Calculated properties

Calculations on Ce$_2$HfO$_5$ (C2/c) with r²SCAN yield an elastic shear modulus of 68 GPa and a Young's modulus E of 178 GPa.
Calculations on VFeRuAl (F$\bar{4}$3m) with r²SCAN yield an elastic shear modulus of 144 GPa and a Young's modulus E of 362 GPa.
With r²SCAN, we obtain for Mg2NaS4Y (P2/c) an elastic shear modulus of 43 GPa and a Young's modulus E of 106 GPa.
With r²SCAN, we obtain for MnCoAs$_2$ (P$\bar{3}$m1) an elastic shear modulus of 61 GPa and a Young's modulus E of 154 GPa.
Calculations on SrMgHf$_2$O$_6$ (P4$_2$/nmc) with r²SCAN yield an elastic shear modulus of 106 GPa and a Young's modulus E of 267 GPa.
Calculations on CaY$_{11}$Rh$_6$Pt$_{30}$ (P$\bar{3}$m1) with r²SCAN yield an elastic shear modulus of 78 GPa and a Young's modulus E of 204 GPa.
With r²SCAN+U, we obtain for K$_{18}$Ni$_{10}$Sn$_{11}$O$_{40}$ (P1) an elastic shear modulus of 55 GPa and a Young's modulus E of 140 GPa.
Calculations on SmFeC2 (Amm2) with r²SCAN yield an elastic shear modulus of 93 GPa and a Young's modulus E of 230 GPa.
Calculations on Na$_{15}$Ag(CN$_2$)$_8$ (Cm) with r²SCAN yield an elastic shear modulus of 22 GPa and a Young's modulus E of 57 GPa.
With r²SCAN+rVV10, we obtain for Mg3ZnBe4Te8 (P1) an elastic shear modulus of 24 GPa and a Young's modulus E of 62 GPa.
With r²SCAN, we obtain for BaPtSb (P6$_3$/mmc) an elastic shear modulus of 24 GPa and a Young's modulus E of 65 GPa.
Calculations on Bi14SnTcAs8S12 (P3m1, no. 156) with r²SCAN+rVV10 yield an elastic shear modulus of 25 GPa and a Young's modulus E of 63 GPa.